| compound | case | functional | remark | electron affinity of the P+ face measured from the bulk EC [eV] | electron affinity E_vac − EC (bulk EC, surface with negative bound polarization charge) [eV] |
|---|---|---|---|---|---|
| a free-standing (111) film of 3 cation layers cut from polar orthorhombic (Pca21) ZrO2 | polar axis c, 1×2 cell, with 1 × (O²⁻ added on the positive face and O²⁻ taken off on the negative face) per 92 Å² cell | one-shot HSE06 on r2SCAN+rVV10 orbitals and geometries | not checked against measurements; the k-mesh can miss a band edge | 2.37 | 2.25 |